cubic strontium titanate, (111) plane strained biaxially by -2.4% | rigid-ion Morse (force field) | E_strained − E_unstrained 17.49 meV per atom | direction-averaged in-plane stress σ_ip (positive for tension) -10.09 GPa
ZrNbCu2Sn4 (Cm, No. 8), P = 4 GPa | r²SCAN | atomic volume 19 Å3/atom
GaSnBi (I4mm, No. 107), (100) plane strained biaxially by +0.5% | HSE06 | computed energy band gap 0.0 eV
Sc2Pd2Ge3 (Cmcm, No. 63) | PET-OMat-S (machine-learned potential) (remark: without LO-TO splitting) | highest-frequency Γ mode without LO–TO splitting 282 cm⁻¹
PdFeCo6 (Cmmm, No. 65) | LDA | net magnetic moment μ 1.5 μB per atom
Na2LiSbS4 (I-4) | LDA (remark: doubtful) | effective mass of electrons 0.86 m_0
Cd3SbBr3 (Pm-3m, No. 221) | N12 | atomic volume 28 Å3/atom
silver trifluoride (C2/m, No. 12) | vdW-DF-C09 (remark: doubtful: a missing or small moment may come from starting with too little spin, or none) | electronic DOS in a window of about ±0.2 eV centered on the Fermi energy 0.645 states/eV per atom
RhCoInAl (F-43m, No. 216) | PBEsol | B_0 181 GPa
CsRbNaAs (P63mc, No. 186), P = 1 GPa | r²SCAN | atomic volume 36 Å3/atom
CdHgSe2 (P-4m2, No. 115) | Stillinger-Weber (force field) | atomic volume 28 Å3/atom
YAlCl6 (C2), +2% biaxial strain in the (001) plane | PET-OMat-S+D3(BJ) (machine-learned potential) | atomic volume 27 Å3/atom
V3Ga3Al2 (Pmmm) | PET-OMAD-S (machine-learned potential) (remark: without LO-TO splitting) | highest-frequency Γ mode without LO–TO splitting 344 cm⁻¹
La4Pd3Rh (Cm, No. 8), ordered, space group Cm | HSE06 | electronic DOS in a window of about ±0.4 eV centered on the Fermi energy 0.572 states/eV per atom
monoclinic double perovskite Sr2CrSbO6 (C2/m, No. 12), moments aligned in the same direction | LDA | net magnetic moment μ 0.3 μB per atom
stannite-type Cu2ZnSiTe4, uniaxial strain ∥ [110]: +3% | PBEsol | atomic volume 26 Å3/atom